Relaxed structures from a DFT study of the reaction O-H* + AlMe2(OiPr) → O-AlMe(OiPr)* + CH4 (first ligand exchange) on hydroxylated α-Al2O3(0001), with 15.3 bridging OH per nm²

They can include metastable forms and reference structures, such as a clean host or a free molecule. Learned potentials proposed many of the starting structures, and made any amorphous part.

A slab (Al50C4H30O85), relaxed in r2SCAN+rVV10 with the first 35 atoms held:
169
Lattice="12.5758 0 0 -6.2879 10.891 0 0 0 25" pbc="T T F"
Al 0.001 0 6
Al 8.085 1.556 6
Al 3.594 3.112 6
Al -0.897 4.668 6
Al 7.187 6.224 6
Al 2.696 7.78 6
Al -1.796 9.335 6
O 11.002 0.59 6.137
O 1.299 1.069 6.137
O 3.871 1.453 6.137
O 6.511 2.146 6.137
O 9.383 2.625 6.137
O -0.621 3.009 6.137
O 2.019 3.702 6.137
O 4.892 4.181 6.137
O 7.464 4.565 6.137
O -2.472 5.258 6.137
O 0.401 5.737 6.137
O 2.972 6.121 6.137
O 5.612 6.814 6.137
O -4.091 7.293 6.137
O -1.519 7.677 6.137
O 1.121 8.369 6.137
O 3.994 8.848 6.137
O 6.565 9.233 6.137
O -3.37 9.925 6.137
O -0.498 10.404 6.137
O 2.074 10.789 6.137
Al 5.391 1.038 7.002
Al 0.899 2.594 7.002
Al 8.984 4.149 7.002
Al 4.492 5.705 7.002
Al 0.001 7.261 7.002
Al -4.49 8.817 7.002
Al 3.594 10.373 7.002
Al 2.696 0.52 7.28
Al 10.78 2.076 7.282
Al 6.287 3.63 7.28
Al 1.797 5.185 7.281
Al -2.693 6.742 7.282
Al 5.39 8.3 7.279
Al 0.898 9.854 7.28
O 4.277 0.061 8.278
O 6.79 0.556 8.273
O 9.598 0.933 8.28
O -0.218 1.623 8.28
O 2.296 2.116 8.275
O 5.106 2.488 8.274
O 7.866 3.181 8.286
O 10.38 3.672 8.28
O 0.613 4.045 8.278
O 3.376 4.736 8.278
O 5.892 5.232 8.277
O 8.695 5.599 8.285
O -1.114 6.287 8.282
O 1.399 6.781 8.277
O 4.209 7.158 8.281
O 6.968 7.846 8.283
O -3.092 8.337 8.279
O -0.282 8.71 8.277
O 2.483 9.401 8.281
O 4.993 9.895 8.281
O -4.773 10.268 8.277
Al 0.005 0.005 9.149
Al 8.085 1.55 9.15
Al 7.185 6.225 9.147
Al 2.693 7.777 9.142
Al 3.592 3.109 9.153
Al -0.895 4.666 9.157
Al -1.79 9.33 9.153
Al 5.379 1.03 9.607
Al 0.898 2.601 9.616
Al 8.977 4.152 9.616
Al 4.48 5.707 9.609
Al 0.001 7.254 9.617
Al -4.484 8.823 9.607
Al 3.593 10.376 9.614
O 6.697 2.02 10.449
O 4.712 4.083 10.442
O 8.365 0.12 10.467
O 11.184 0.478 10.473
O 1.11 0.966 10.464
O 3.866 1.677 10.451
O 9.193 2.522 10.468
O -0.625 3.233 10.466
O 2.206 3.594 10.463
O 7.439 4.795 10.486
O -2.294 5.148 10.47
O 0.219 5.628 10.475
O 2.971 6.352 10.466
O 5.786 6.702 10.486
O 8.297 7.187 10.462
O -1.518 7.9 10.464
O 1.309 8.264 10.457
O 3.818 8.742 10.477
O 6.57 9.463 10.456
O -3.183 9.815 10.467
O -0.68 10.297 10.464
Al 6.265 3.589 11.339
Al 2.7 0.525 11.391
Al 10.778 2.079 11.393
Al 1.82 5.171 11.433
Al -2.688 6.745 11.391
Al 5.414 8.314 11.359
Al 0.905 9.854 11.393
Al 12.555 0.031 11.722
Al 8.06 1.587 11.727
Al 3.566 3.145 11.732
Al -0.916 4.693 11.727
Al 7.175 6.263 11.718
Al 2.667 7.784 11.695
Al -1.813 9.363 11.725
O 5.123 2.688 12.537
O 6.942 0.447 12.602
O 9.597 1.11 12.574
O -0.43 1.543 12.631
O 2.439 1.993 12.594
O 7.641 3.14 12.592
O -2.056 3.563 12.603
H 8.407 3.739 12.606
O 0.608 4.211 12.585
O 3.188 4.662 12.606
O 8.694 5.77 12.571
O -1.327 6.214 12.629
O 1.537 6.681 12.595
H -0.573 6.828 12.648
O 4.233 7.298 12.632
O 6.774 7.787 12.608
O -2.945 8.229 12.602
H 7.525 8.405 12.636
O -0.272 8.885 12.568
O 2.293 9.301 12.624
O 5.146 9.763 12.614
H 3.024 9.941 12.644
O -4.773 10.434 12.569
O -2.217 10.883 12.623
H 4.808 0.627 12.658
H 0.322 2.16 12.658
O 6.005 5.213 12.725
H -1.687 3.294 13.447
H 6.475 4.734 13.432
H 4.234 7.86 13.416
H -2.575 7.953 13.444
H 5.59 9.491 13.422
H 7.282 0.204 13.465
H 9.771 1.347 13.485
H 2.802 1.762 13.453
H 5.222 3.032 13.458
H 0.794 4.447 13.493
H 8.86 6.006 13.484
H 1.834 6.503 13.492
H -0.106 9.128 13.479
H -4.597 10.702 13.471
Al 4.318 5.464 13.675
O 5.089 4.157 14.705
H 2.953 7.426 15.011
H 3.951 1.759 15.193
C 3.513 6.5 15.205
H 2.754 3.074 15.315
C 3.612 2.605 15.804
H 2.835 5.854 15.778
H 6.348 2.177 15.874
H 4.298 6.776 15.921
C 4.75 3.612 15.953
C 5.984 2.953 16.553
H 4.416 4.411 16.631
H 6.778 3.689 16.683
H 3.289 2.212 16.771
H 5.766 2.498 17.522

A slab (Al50C4H30O85), relaxed in r2SCAN+rVV10 with the first 35 atoms held:
169
Lattice="12.5758 0 0 -6.2879 10.891 0 0 0 25" pbc="T T F"
Al 0.001 0 6
Al 8.085 1.556 6
Al 3.594 3.112 6
Al -0.897 4.668 6
Al 7.187 6.224 6
Al 2.696 7.78 6
Al -1.796 9.335 6
O 11.002 0.59 6.137
O 1.299 1.069 6.137
O 3.871 1.453 6.137
O 6.511 2.146 6.137
O 9.383 2.625 6.137
O -0.621 3.009 6.137
O 2.019 3.702 6.137
O 4.892 4.181 6.137
O 7.464 4.565 6.137
O -2.472 5.258 6.137
O 0.401 5.737 6.137
O 2.972 6.121 6.137
O 5.612 6.814 6.137
O -4.091 7.293 6.137
O -1.519 7.677 6.137
O 1.121 8.369 6.137
O 3.994 8.848 6.137
O 6.565 9.233 6.137
O -3.37 9.925 6.137
O -0.498 10.404 6.137
O 2.074 10.789 6.137
Al 5.391 1.038 7.002
Al 0.899 2.594 7.002
Al 8.984 4.149 7.002
Al 4.492 5.705 7.002
Al 0.001 7.261 7.002
Al -4.49 8.817 7.002
Al 3.594 10.373 7.002
Al 2.694 0.517 7.282
Al 10.779 2.073 7.282
Al 6.292 3.631 7.28
Al 1.797 5.191 7.278
Al -2.695 6.744 7.279
Al 5.39 8.298 7.282
Al 0.901 9.854 7.281
O 4.272 0.071 8.286
O 6.787 0.56 8.279
O 9.6 0.933 8.28
O -0.214 1.62 8.284
O 2.296 2.117 8.287
O 5.106 2.49 8.286
O 7.871 3.174 8.283
O 10.385 3.667 8.28
O 0.616 4.043 8.285
O 3.38 4.727 8.276
O 5.893 5.22 8.279
O 8.702 5.596 8.279
O -1.12 6.292 8.272
O 1.398 6.787 8.272
O 4.212 7.154 8.272
O 6.974 7.842 8.278
O -3.093 8.341 8.276
O -0.288 8.717 8.277
O 2.477 9.402 8.276
O 4.993 9.894 8.276
O -4.776 10.27 8.282
Al 3.597 3.115 9.143
Al -0.905 4.672 9.147
Al 8.09 1.55 9.155
Al 7.194 6.219 9.151
Al 2.701 7.785 9.162
Al -1.802 9.336 9.154
Al 6.285 10.884 9.155
Al 5.39 1.036 9.615
Al 0.894 2.588 9.607
Al 8.986 4.143 9.618
Al 4.505 5.712 9.602
Al -0.01 7.284 9.599
Al -4.498 8.808 9.614
Al 3.59 10.363 9.619
O 0.191 5.64 10.427
O 2.974 6.329 10.418
O 8.358 0.123 10.461
O 11.187 0.472 10.473
O 1.107 0.964 10.48
O 3.856 1.682 10.475
O 6.693 2.035 10.47
O 9.205 2.518 10.477
O -0.606 3.22 10.482
O 2.211 3.611 10.485
O 4.698 4.082 10.488
O 7.467 4.78 10.466
O -2.279 5.13 10.472
O 5.815 6.693 10.452
O 8.313 7.18 10.465
O -1.525 7.904 10.46
O 1.302 8.251 10.463
O 3.799 8.734 10.455
O 6.557 9.444 10.463
O -3.189 9.81 10.466
O -0.689 10.302 10.471
Al 1.765 5.265 11.267
Al 2.684 0.504 11.375
Al 10.79 2.064 11.407
Al 6.302 3.624 11.392
Al -2.675 6.73 11.39
Al 5.373 8.269 11.409
Al 0.907 9.847 11.39
Al 8.067 1.572 11.73
Al 3.588 3.123 11.709
Al -0.885 4.673 11.73
Al 7.177 6.242 11.719
Al -1.816 9.358 11.731
Al 6.245 10.853 11.729
Al 2.657 7.772 11.77
O 4.232 7.323 12.501
O 4.045 0.006 12.621
O 6.933 0.446 12.608
O 9.607 1.106 12.572
O 2.383 2.059 12.619
O 5.108 2.644 12.571
O 7.66 3.097 12.631
H 1.068 3.403 12.622
O -1.981 3.543 12.631
O 0.729 4.306 12.571
O 6.028 5.112 12.599
O 8.718 5.754 12.567
O -1.286 6.2 12.609
O 1.624 6.584 12.616
H -0.525 6.807 12.646
O 6.781 7.754 12.622
O -2.93 8.215 12.619
H 7.537 8.362 12.636
O -0.276 8.879 12.564
O 2.257 9.319 12.622
O 5.114 9.749 12.598
O -4.762 10.443 12.552
H 4.807 0.611 12.651
O -0.447 1.458 12.676
H 8.403 3.723 12.66
H 4.08 5.17 12.713
H 3.035 9.9 12.656
H 0.399 1.899 12.791
O 3.258 4.628 12.756
H 7.312 0.157 13.442
H -2.531 7.93 13.445
H 9.782 1.319 13.487
H 2.736 1.771 13.467
H 5.286 2.871 13.484
H -1.62 3.299 13.487
H 6.386 4.857 13.453
H 8.877 6.007 13.477
H 4.242 7.191 13.471
H -0.07 9.074 13.478
H 5.378 9.429 13.462
H -4.551 10.517 13.481
Al 2.128 5.574 13.981
O 3.429 6.475 14.791
H -0.008 4.973 15.234
H 1.097 3.621 15.319
C 1.047 4.715 15.381
H 5.415 4.762 15.405
H 5.837 7.279 15.473
H 3.867 4.116 15.989
C 4.021 6.277 16.048
C 4.629 4.881 16.158
H 4.616 8.343 16.194
C 5.076 7.354 16.257
H 1.314 4.99 16.405
H 3.258 6.375 16.837
H 5.072 4.712 17.142
H 5.564 7.259 17.23
